{"formula": "DyBi₂O₄I", "sg": "P4/mmm", "case": "antisite Bi on the Dy sublattice (BiDy)", "xc": "r2SCAN with HSE06 band edges", "remark": "further charges may be stable", "PL FWHM (300 K, electron capture, initial charge +1) [eV]": 0.51}
{"formula": "Sr₂SiTe₂S₂(101̄)", "sg": "P2₁/m", "case": "Sr termination above Te", "xc": "r2SCAN+rVV10", "surface formation energy [J m⁻²]": 0.34}
{"formula": "YPdGa(100)", "sg": "Pnma", "case": "Ga termination above Pd", "xc": "r²SCAN", "work function Φ [eV]": 4.39}
{"formula": "ZnGe₀.₁₂₅Ti₀.₈₇₅O₃", "sg": "R3̄", "case": "substitutionally disordered alloy", "xc": "r²SCAN", "energy of mixing [meV atom⁻¹]": 5.8, "regular solution parameter Ω [eV per shared site]": 0.266, "calculated density [g cm⁻³]": 5.33, "V/V_Vegard − 1 [%]": 0.0}
{"formula": "NiGa2O4", "sg": "Imma", "case": "(001) surface, ending in half a plane of Ga2O4 over Ga", "xc": "r2SCAN+U", "Δz of surface Ga (positive away from the slab center) [Å]": -0.46, "Δz of surface O (positive away from the slab center) [Å]": 0.20}
{"formula": "wurtzite GaN", "case": "F interstitial paired with the F interstitial (Fᵢ–Fᵢ)", "xc": "HSE", "remark": "the host may rearrange around F_i–F_i(+1)", "(+1/−1) thermodynamic transition level above the valence band edge [eV]": 1.74, "(+1/−1) thermodynamic transition level below the conduction band edge [eV]": 1.46}
{"formula": "Sr₂RhF₇(102)", "sg": "P2₁/c", "case": "4 F termination above F, from the bulk band edges", "xc": "HSE", "E_vac − E_CBM [eV]": 3.69}
{"formula": "SrCu₀.₂₆₇Ag₀.₇₃₃SF", "sg": "P4/nmm", "case": "substitutionally disordered alloy", "xc": "r²SCAN", "remark": "The cell didn't keep the structure that is given, since its atoms moved up to 1.4 Å from their sites, so its values are those of a distorted form", "energy of mixing [meV atom⁻¹]": 1.6, "regular solution parameter Ω [eV per shared site]": 0.034, "calculated density [g cm⁻³]": 5.19, "V/V_Vegard − 1 [%]": 2.7}
{"formula": "double perovskite Sr₂NiUO₆(010)", "case": "a half layer of O termination above a half layer of O and Sr, from the bulk band edges", "xc": "r2SCAN+U", "E_vac − E_CBM [eV]": 4.01}
{"formula": "Au₂O₃", "sg": "Fdd2", "case": "small hole polaron", "xc": "r²SCAN", "remark": "no self-trapped carrier was found", "self-trapping energy [eV]": 0.00}
{"formula": "ZrSiO₄", "sg": "I4₁/amd", "case": "(Si_Zr + Zr_Si) defect complex, charge: 0", "xc": "r²SCAN", "formation energy of a pair of neighbouring anti-site defects [eV]": 7.73}
{"formula": "Mg2Au3Al", "sg": "Cmmm", "case": "(010) surface, ending in Mg over Au", "xc": "r²SCAN", "Δz of surface Mg (positive away from the slab center) [Å]": 0.00}
{"formula": "KCdCl₃(100)", "sg": "Pnma", "case": "Cl termination above K, from the bulk band edges", "xc": "HSE", "valence band maximum below the vacuum level [eV]": 8.17}
{"formula": "Ti₈CN₇(111)", "sg": "Fm3̄m", "case": "a half layer of Ti termination above CN₃ and, on the other side, a half layer of Ti termination above 4 N", "xc": "r²SCAN", "surface energy averaged over both terminations [J m⁻²]": 3.40, "mean tensile surface stress averaged over in-plane directions [N/m]": -0.2}
{"formula": "AgInTiS₃(001)", "sg": "Cmcm", "case": "a half layer of AgInS termination above S", "xc": "r²SCAN", "mean in-plane tensile surface stress [N/m]": 0.6}
{"formula": "alpha-ThSi2-type LaGe₂(103)", "sg": "I4₁/amd", "case": "Ge termination above LaGe", "xc": "r²SCAN", "surface formation energy [J m⁻²]": 0.65}